Simulation summary

tetragonal Ir3Ni4Ta2Se in I4/mmm | a learned potential, on a structure that the potential relaxed and DFT didn't | MLIP-relaxed volume (no DFT relaxation) 14.49 A^3/atom | E_f (MLIP energy and geometry, not DFT-relaxed) -0.402 eV/atom | ML-potential decomposition energy (negative if stable, structure relaxed by the potential and not by DFT) 110 meV/atom
monoclinic AlPtBiSe4 in Pm | r2SCAN+rVV10 | net spin moment 0.0 μB per atom
Ni2InGaO5 in P-1 | r2SCAN+U (remark: the magnetic order is undecided) | max. atomic moment 1.71 μB | FM stabilisation energy against the most favourable competing order -36 meV per magnetic atom
cubic PdAsS in P213 | DFT-r2SCAN | density 6.59 g/cm3 | energy relative to competing phases -50 meV/atom | atomisation energy per atom 3.72 eV/atom | total DOS at the Fermi energy 0.48 per eV per atom
trigonal Al4LaSi3 in P-3m1 | DFT-r2SCAN | ΔE_f -0.2 eV/atom
rhombohedral SrBa6Br14(21-31) slab in R-3 | DFT-r2SCAN | surface energy 0.2 J/m²
hexagonal MoLuGe in P-62m | DFT-r2SCAN | net spin moment 0.0 μB per atom
LaNi2Au3Sb4 in R-3m | r2SCAN+rVV10 | average volume per atom 21 A^3/atom
triclinic WIrSe5 in P-1 | r2SCAN+rVV10 | ΔE_f -0.4 eV/atom
InVO4 in P21/m | DFT-r2SCAN | net spin moment 0.0 μB per atom
orthorhombic TcTi2O6 in Pbcn | DFT-r2SCAN | density 5.10 g/cm3 | atomisation energy per atom 6.37 eV/atom
tetragonal CrBaS2(110) slab in P4/nmm | DFT-r2SCAN | surface energy 0.6 J/m²
Co3Ni3C in P-3m1 | DFT-PBEsol | density 8.76 g/cm3 | energy relative to competing phases 100 meV/atom | total DOS at the Fermi energy 0.87 per eV per atom
orthorhombic CoFe2WP2 in Pmn21 | revTPSS | average volume per atom 11 A^3/atom
monoclinic Fe4Ge3 in P21/m | DFT-r2SCAN | net spin moment 0.0 μB per atom
Si2O3NH in I-42d | r2SCAN+rVV10 | ΔE_f -2.2 eV/atom
CoMnGaCrN4 in Pmn21 | DFT-r2SCAN | density 5.62 g/cm3 | energy relative to competing phases 67 meV/atom | atomisation energy per atom 4.64 eV/atom | total DOS at the Fermi energy 0.20 per eV per atom
SrScZrAs3 in P21/m | the RPA on formation and cohesion (on r2SCAN's orbitals) (remark: from hcp Zr and grey As) | compound formation energy from RPA total energies -1.31 eV/atom
monoclinic CuCr2As2 in P21/m | r2SCAN+rVV10 | density 6.80 g/cm3 | total DOS at the Fermi energy 0.31 per eV per atom
orthorhombic InCuGe2P4 in Pmn21 | r2SCAN+rVV10 | ΔE_f -0.2 eV/atom
tetragonal Sn2CoMnLa in P4/nmm | DFT-r2SCAN | ΔE_f -0.4 eV/atom
cubic Rh2BaO4 in Fd-3m | DFT-r2SCAN | net spin moment 0.0 μB per atom
cubic Al2BeO4(310) slab in Fd-3m | DFT-r2SCAN (remark: may be polar) | surface energy 2.1 J/m²
hexagonal HfAg2O3 in P63 | DFT-r2SCAN | average volume per atom 15 A^3/atom
triclinic ordered BiSb1.5P1.5 in P1 | r2SCAN+rVV10 | density 6.42 g/cm3 | energy relative to competing phases 23 meV/atom | atomisation energy per atom 3.00 eV/atom | total DOS at the Fermi energy 0.02 per eV per atom
tetragonal Al2FeTa in P4/nmm, treated as non-magnetic | DFT-r2SCAN | average volume per atom 15 A^3/atom
orthorhombic Cr3SrSi in Pmma | DFT-r2SCAN | average volume per atom 19 A^3/atom
hexagonal Co4FeTh in P-6m2 | DFT-r2SCAN | density 10.03 g/cm3 | energy relative to competing phases 90 meV/atom | atomisation energy per atom 4.97 eV/atom | total DOS at the Fermi energy 1.39 per eV per atom
orthorhombic InTiSrSi2 in Cmc21 | DFT-r2SCAN | ΔE_f -0.4 eV/atom
SrCaMoO5 in C2 | DFT-r2SCAN | ΔE_f -2.8 eV/atom
tetragonal Mn2SiO4 in I-42d | r2SCAN+U | largest altermagnetic band splitting 0.29 eV | mean altermagnetic spin-splitting energy ⟨ΔE⟩ 0.028 eV | stabilization energy of the best altermagnetic state over the best non-altermagnetic state 10.0 meV per magnetic atom
monoclinic Sc3CuO6 in C2/m | DFT-r2SCAN | average volume per atom 11 A^3/atom